DFT results

Calculations on a vacuum-separated Hf₀.₅Zr₀.₅O₂ (001) slab containing 3 cation planes and constructed from the non-centrosymmetric orthorhombic structure (space group Pca2_1) (1 O²⁻ per 53 Å² in excess on the positive surface with an equal deficit on the negative surface, 1×2 cell, Hf and Zr occupying alternate planes, polar along c) with HSE06 on r2SCAN+rVV10 geometries (remark: this method missed its lab check; it may have no barrier to the lower form; only metastable; the k-mesh can miss a band edge) yield an ionisation energy (from the bulk band edge, polarization's positive face) of 9.32 eV and an ionisation energy (from the bulk band edge, polarization's negative face) of 8.49 eV.
Calculations on an unsupported 6-cation-layer Hf₀.₅Zr₀.₅O₂ (1̄11) slab cleaved from the monoclinic P21/c phase (Hf and Zr in alternate planes, 2×1 cell, bare, doped with 1 Si for Hf per 88 Å² cell, dopants in the second cation layer) with r2SCAN+rVV10 (remark: not checked against measurements; the k-mesh can miss a band edge) yield an ionisation energy (face near the dopants) of 6.65 eV, an ionisation energy (far face) of 6.83 eV, an electron affinity (face near the dopants) of 2.79 eV, an electron affinity (far face) of 2.98 eV and a computed band gap (counting any surface states) of 3.9 eV.
With one-shot HSE06 on r2SCAN+rVV10 orbitals and geometries, we obtain for a free-standing ZrO₂ slab (parent phase: tetragonal P42/nmc, orientation: (101), cation layers: 6) (indexed on a 3.6 × 3.6 × 5.2 Å cell, with 2 H2O taken up on each face, doped with 1 Ge for Zr per 45 Å² cell, dopants in the outermost cation layer) (remark: not checked against measurements; sensitive to the arrangement of H; the k-mesh can miss a band edge) an ionisation energy (face near the dopants) of 7.98 eV, an ionisation energy (far face) of 7.64 eV, an electron affinity (face near the dopants) of 2.11 eV, an electron affinity (far face) of 1.77 eV and a computed band gap (counting any surface states) of 5.9 eV.
Calculations on a freestanding (111)-oriented film of R3-phase HfO₂ (5 cation layers thick) (indexed on a 5.1 × 5.1 × 5.1 Å cell, with 2 × (O replaced by NH) on each face per 44 Å² cell, faces named by its polarization as cut) with one-shot HSE06 on r2SCAN+rVV10 orbitals and geometries (remark: not checked against measurements; the film left that phase as it relaxed, and what it became depends on the search; sensitive to the arrangement of H; the k-mesh can miss a band edge) yield an ionisation energy (polarization's positive face) of 6.15 eV, an ionisation energy (polarization's negative face) of 6.15 eV, an electron affinity (polarization's positive face) of 1.07 eV, an electron affinity (polarization's negative face) of 1.08 eV and a computed band gap (counting any surface states) of 5.1 eV.
With one-shot HSE06 on r2SCAN+rVV10 orbitals and geometries, we obtain for a free-standing (100) film of 6 cation layers cut from polar orthorhombic (Pca21) HfO2 (polar axis c, 1×2 cell, bare, doped with 2 Lu for Hf and 1 O vacancy per 51 Å² cell, dopants in the middle layers) (remark: not checked against measurements; the doped film is only metastable; the k-mesh can miss a band edge; 4f levels left out) an ionisation energy (face with the higher vacuum level) of 8.45 eV, an ionisation energy (face with the lower vacuum level) of 8.08 eV, an electron affinity (face with the higher vacuum level) of 3.32 eV, an electron affinity (face with the lower vacuum level) of 2.95 eV and a computed band gap (counting any surface states) of 5.1 eV.
With r2SCAN+rVV10, we obtain for a vacuum-separated HfO₂ (100) slab containing 6 cation planes and constructed from the non-centrosymmetric orthorhombic structure (space group Pca2_1) (P along c, 1×2 supercell, clean faces, 1 Ce_Hf per 51 Å² cell, dopants in the subsurface cation layer) (remark: not checked against measurements; the k-mesh can miss a band edge) an ionisation energy (face near the dopants) of 7.56 eV, an ionisation energy (far face) of 7.67 eV, an electron affinity (face near the dopants) of 5.63 eV, an electron affinity (far face) of 5.75 eV and a computed band gap (counting any surface states) of 1.9 eV.
With r2SCAN+rVV10, we obtain for a free-standing (110) film of 8 cation layers cut from cubic (fluorite, Fm-3m) CeO2 (with 1 × (3 O replaced by 2 N) on each face per 42 Å² cell) (remark: the same calculation in HSE06 missed its lab check; the k-mesh can miss a band edge) an ionisation energy (from the bulk band edge, mean of both faces) of 4.83 eV.
With one-shot HSE06 on r2SCAN+rVV10 orbitals and geometries, we obtain for a vacuum-separated HfO₂ (100) slab containing 6 cation planes and constructed from the non-centrosymmetric orthorhombic structure (space group Pca2_1) (polar axis c, 1×2 cell, bare, doped with 1 Y for Hf and 1 interstitial H per 51 Å² cell, dopants in the middle layers) (remark: not checked against measurements; the doped film is only metastable; the k-mesh can miss a band edge) an ionisation energy (face with the higher vacuum level) of 8.45 eV, an ionisation energy (face with the lower vacuum level) of 8.20 eV, an electron affinity (face with the higher vacuum level) of 3.02 eV, an electron affinity (face with the lower vacuum level) of 2.77 eV and a computed band gap (counting any surface states) of 5.4 eV.